First-principles data

Ba3CaP4As4 (Cm) / BEEF-vdW / formation energy: -0.73 eV/atom
BaAgSn (P-6m2) / HSE06 (remark: doubtful: it includes the strain energy of another functional's geometry) / formation energy: -0.52 eV/atom
Sc2SeP (R-3m) / LDA / formation energy: -1.80 eV/atom
TiNb5Sb2 (P-4m2) / HSE06 / formation energy: -0.43 eV/atom
ordered Na0.5Li0.5CaAs0.5P0.5 (Pmm2), superlattice with 1/1 periodicity / r²SCAN+D3(BJ) / formation energy: -1.08 eV/atom
CoMn3B2 (Fmm2) / r2SCAN / formation energy: -0.25 eV/atom
Ti2TaSi3 (Pmmm) / MACE-MPA-0 (machine-learned potential) / formation energy: -0.39 eV/atom
NaBaSrO6I (R3) / LDA (remark: doubtful: it includes the strain energy of another functional's geometry) / formation energy: -2.06 eV/atom